Calculated properties

r²SCAN predicts that Mo6GeSi (Pm-3, no. 200) has an ω_p of 5.64 eV, a root-mean-square Fermi velocity of 6.30 ×10⁵ m/s and a figure of merit ρ_0λ of 9.93 ×10⁻¹⁶ Ω m².
r²SCAN+rVV10 predicts that BaNiBiAs (P4/nmm, no. 129) has a mean Ba Bader volume of 28.2 Å^3, a mean Ni Bader volume of 14.1 Å^3, a mean Bi Bader volume of 37.5 Å^3 and a mean As Bader volume of 26.8 Å^3.
r²SCAN+U predicts that BaFe(PO4)F2 (P21/c, no. 14) has a magnetization M of 0.0 Bohr magnetons per atom.
r²SCAN predicts that Ca4LaAu5 (P4/mmm, no. 123) has a single-crystal elastic constant C11 of 80.8 GPa, a single-crystal elastic constant C12 of 45.6 GPa, a single-crystal elastic constant C13 of 43.0 GPa, a single-crystal elastic constant C33 of 86.5 GPa, a single-crystal elastic constant C44 of 23.3 GPa and a single-crystal elastic constant C66 of 23.9 GPa.
r²SCAN+SOC predicts that TiTaFe4 (F-43m) has a Ti orbital moment for magnetization along the a axis of -0.037 μ_B, a Ta orbital moment for magnetization along the a axis of -0.011 μ_B and a Fe orbital moment for magnetization along the a axis of 0.048 μ_B.
r²SCAN gives Nb8In (I4/mmm, no. 139) a 400–700 nm absorption cross section per volume of a sphere in water in the small-particle limit of 13 μm²/μm³ and a 700–1350 nm absorption cross section per volume of a sphere in water in the small-particle limit of 3.4 μm²/μm³.
r²SCAN predicts that La2Pd4Sb3As (P-4m2, no. 115) has a 5d orbital population per La atom (occupied states) of 2.1, a La 5d-band center vs. E_F (occupied states) of -2.53 eV, a 4f orbital population per La atom (occupied states) of 0.2, a La 4f-band center vs. E_F (occupied states) of -1.77 eV, a 4d orbital population per Pd atom (occupied states) of 9.3 and a Pd 4d-band center vs. E_F (occupied states) of -3.54 eV.
r²SCAN predicts that MgSc2Ta3N6 (C2/m, no. 12) has a width of the photon-energy range with hyperbolic dispersion of 0.31 eV and an average interband contribution to Im(ε) in the 800–2500 nm range of 29.